{"compound": "m-hafnium oxide", "system": "Bᵢ, charge 0, spin 1/2, about C1 symmetry, nucleus: Hf with 7 O at 2.06 to 2.36 Å and 1 B at 2.39 Å, 2.39 Å from the atom with the most spin", "method": "HSE06", "remark": "hardly checked against measurements for such a metal; this charge is never the stable one; the orbital term is left out, and may be large; the isotropic part lacks core polarization", "Hf-177 isotropic HFCC [MHz]": -24.6, "¹⁷⁷Hf anisotropic hyperfine parameter b (A∥ = a + 2b) [MHz]": -0.86}
{"compound": "HfZrO4", "space_group": "Pc", "system": "vacancy of O next to interstitial H, polar orthorhombic phase, Hf and Zr in alternate (001) planes, charge -2, spin 1/2, on the O site with 1 Hf and 2 Zr at a mean 2.11 Å, about C1 symmetry, nucleus: Hf with 7 O at 2.02 to 2.28 Å, 3.39 Å from the atom with the most spin", "method": "PBEsol on HSE06 geometries", "remark": "hardly checked against measurements for such a metal; the isotropic part lacks core polarization", "Hf-177 isotropic HFCC [MHz]": -4.34, "¹⁷⁷Hf anisotropic hyperfine parameter b (A∥ = a + 2b) [MHz]": -0.41}
{"compound": "zircon-type hafnium silicate", "system": "V_Si, charge -3, spin 1/2, about Cs symmetry, nucleus: Hf with 8 O at 2.05 to 2.26 Å, 2.05 Å from the atom with the most spin", "method": "HSE06", "remark": "this charge is never the stable one; the isotropic part lacks core polarization", "Hf-177 isotropic HFCC [MHz]": -9.02, "¹⁷⁷Hf anisotropic hyperfine parameter b (A∥ = a + 2b) [MHz]": 2.54}